Simulation summary

AsP3 (P21/m, no. 11) / r2SCAN+rVV10 / net magnetic moment: 0.00 μB per atom
AgAl2 (110) (Fm-3m, no. 225) / r²SCAN / surface energy: 1.13 J/m²
Ac4O5S (P-3m1, no. 164) / DD-RSH-CAM with spin-orbit coupling / calculated band gap: 5.05 eV
SrLaIn2As3 (P63mc, no. 186) / r2SCAN+rVV10 / density: 5.63 g/cm³ / cohesive energy: 4.00 eV/atom
dicalcium cuprate (Immm, no. 71) / HSE / largest atomic moment: 0.64 μB / magnetisation: 0.00 T / lead of parallel spins over the best other order: -126 meV per magnetic atom [measured: ordered moment = 0.1 μB (for Cu, approximate value)]
orthorhombic NdCoO3 (Pnma), (010) surface, no spin / r²SCAN / surface energy: 1.66 J/m²
mercuric selenide (C2/c, no. 15) / r2SCAN+rVV10 / net magnetic moment: 0.00 μB per atom
Fe4Ni5Al10 (I4/m, no. 87) / r²SCAN / shear modulus: 100 GPa / Young's modulus: 242 GPa